First-principles data

- Ho2ReH6 (Fm-3m): r2SCAN meta-GGA (remark: 4f levels left out) theoretical E_gap 0.00 eV
- Ac₂Si₂O₇ (No. 14): r2SCAN meta-GGA theoretical E_gap 5.38 eV